compound, space group, theory, remark, net spin moment [μ_B/atom]
MgI₂, I-42d, HSE06+D3, -, 0.00
MgB₄, Pnma, r2SCAN+rVV10, -, 0.00
Rb3TmS3, C2/m, r2SCAN meta-GGA, 4f moments left out, 0.00
Sr₃BiO₃Cl₃, Pnma, r2SCAN+rVV10, -, 0.00
CaVF6, R-3, r2SCAN+U, the magnetic order is undecided, 0.12
alphaII-VO(PO₄), -, r2SCAN+U, -, 0.00
MoI₃, P-62m, r2SCAN+rVV10, -, 0.00
Ni₂MnF₆, P4₂/mnm, r2SCAN+U, -, 0.00